DFT results

Formula  Functional  Minimum distance across the interface d_min [Å]  Interfacial dipole shift [eV]
I4/m Ti5Se4(110) on Cmcm Al2TiO5(011)  r2SCAN+rVV10  2.03  0.144
cubic TiN(100)/cubic InAs(100) junction  r2SCAN+rVV10  2.32  -1.23
tetragonal HfH₂(101)/orthorhombic CaSnO₃(010) junction  r2SCAN+rVV10  1.93  -0.0691
cubic Al(110)/orthorhombic MoO₃(100) junction  r2SCAN+rVV10  1.72  -2.49
trigonal Ta₂N(101̄0)/orthorhombic LiB₃O₅(100) junction  r2SCAN+rVV10  1.54  0.919
orthorhombic Fe₃C(110)/SiC(100) [F4̄3m] junction  r2SCAN+rVV10  1.45  -1.64
cubic Bi₂Ir₂O₇(100)/orthorhombic Ag₂BaSnSe₄(001) junction  r2SCAN+rVV10  2.24  -0.428
rhombohedral Y₂C(0001)/rhombohedral KTbS₂(101̄4) junction  r2SCAN+rVV10  2.81  1.43
orthorhombic Co₂Si(101)/monoclinic HfSe₃(001) junction  r2SCAN+rVV10  2.17  0.193
cubic Pd(110)/orthorhombic YFeO₃(001) junction  r2SCAN+rVV10  1.98  0.431
orthorhombic NiSi(011)/orthorhombic SrCaSn(100) junction, lattice match 4  r2SCAN+rVV10  2.74  2.68
cubic VRh₃(100)/orthorhombic Sr₂Ta₂O₇(010) junction  r2SCAN+rVV10  1.93  1.75
P4/mmm TiAl(110) on P63/mmc YSF(10-10)  r2SCAN+rVV10  2.03  0.355
cubic TaN(100)/tetragonal Zr₃GeO₈(001) junction  r2SCAN+rVV10  2.03  -1.70
TiSi₂(010) [Cmcm]/cubic GaAs(100) junction  r2SCAN+rVV10  2.46  -1.96
P4132 Mo3Al2C(100) on P-4m2 HgCdTe2(001) [zincblende (100)]  r2SCAN+rVV10  2.49  -0.191